Simulation summary

compound & symmetry & system & method & remark & result \\
\hline
amorphous In-Ga-Zn oxide (In:Ga:Zn = 1:3:2) & - & Zn atom (neighbours O at 1.87, 1.89 and 1.90 Å; nearest metal Zn at 2.78 Å; 2.33 Å from the defect) at an O vacancy (charge +2; the missing O was bonded to 1 In, 1 Ga and 2 Zn; nearest metals Ga at 1.9 Å, Zn at 2.3 Å, Zn at 2.3 Å, In at 2.8 Å and Zn at 3.4 Å) & LAK ΔSCF on r²SCAN geometries & not checked against measurements; a learned potential made the glass; without the cell's charged background, about 0.2 eV higher per unit of positive charge & Zn 2p core-level binding energy shift relative to the Zn average in the defect-free film 0.61 eV \\
SiC & F-43m & Ta on Si's site at the C core of the Lomer edge dislocation, Burgers vector 1/2⟨110⟩, line along ⟨110⟩, glide plane (001), core structure: 5/7 ring, one defect per 12.3 Å of line & HSE06 on r²SCAN geometries & not checked against measurements; the crystal between the cell's cores is strongly sheared & stable q (core site, E_F − E_V = E_g/2) 1 e; equilibrium charge state q in the bulk for E_F = E_VBM + E_g/2 1 e; ε(+1/0) − E_VBM,bulk at the core 1.91 eV \\
amorphous In-Ga oxide (In:Ga = 1:1) & - & In atom (bonded to 6 O; to 5 O without the defect; 3.83 Å from the defect) at an O vacancy (charge +2; the missing O was bonded to 3 In; nearest metals In at 2.7 Å, In at 2.7 Å, Ga at 2.8 Å, In at 2.9 Å and In at 3.2 Å) & r2SCAN & such values missed their lab check, which had only other elements; a learned potential made the glass & ¹¹⁵In NQCC (C_Q) 201 MHz; asymmetry η_Q of the quadrupole coupling tensor 0.39 \\
reaction IrCp(CO)2* → IrCp(CO)* + CO* on Ir(211) precovered with 7.7 NH per nm² & - & simulation cell of 1.82 nm² in the surface plane & r²SCAN+rVV10//rev-vdW-DF2 & the same calculation in rev-vdW-DF2 missed its lab check on clean surfaces' barriers & E_TS − E_IS, with the adsorbed reactant as initial state 0.27 eV; TS energy vs. gas-phase reactant -3.14 eV; ΔE_TS relative to the clean surface (gas-phase reference for both) 2.31 eV \\